Calculated properties

Q: What does HSE06 give for CrAsSiO [#51] (remark: doubtful: it includes the strain energy of another functional's geometry)?
A: The ΔEf is -0.58 eV atom⁻¹.

Q: What does r²SCAN give for titanium germanide (Ti3Ge) [#223]?
A: The ΔEf is -0.44 eV atom⁻¹.

Task: estimate the HSE06 result for intermetallic La2Ag3Pd [#25].
Answer: ΔEf -0.46 eV atom⁻¹

Task: estimate the HSE06 result for Ge4SPoTe2 [#42].
Answer: ΔEf -0.02 eV atom⁻¹

Task: estimate the SevenNet-0 (machine-learned potential) result for palladium silver selenide (Pd5AgSe) [#123].
Answer: ΔEf -0.14 eV atom⁻¹

Q: What does PBEsol give for intermetallic Hg2Pt2Ga [#127]?
A: The ΔEf is -0.18 eV atom⁻¹.

Q: What does r²SCAN give for lithium mercury aluminum selenide (LiHg2AlSe4) [#121]?
A: The ΔEf is -0.75 eV atom⁻¹.

Q: What does LDA give for magnesium cadmium zinc oxide (MgCd2Zn2O5) [#8] (remark: doubtful: it includes the strain energy of another functional's geometry)?
A: The ΔEf is -1.74 eV atom⁻¹.

Q: What does r²SCAN give for potassium indium bromide (KInBr3) [#148]?
A: The ΔEf is -1.46 eV atom⁻¹.

Q: What does r²SCAN give for intermetallic Pt3Ni4Sn [#12]?
A: The ΔEf is -0.14 eV atom⁻¹.

Q: What does optB88-vdW give for InSb2Se4 [#8] (atomic ordering with Cm symmetry) (remark: doubtful: it includes the strain energy of another functional's geometry)?
A: The ΔEf is -0.33 eV atom⁻¹.

Task: estimate the PBEsol result for scandium iron nickel germanide (ScFeNiGe2) [#119].
Answer: ΔEf -0.54 eV atom⁻¹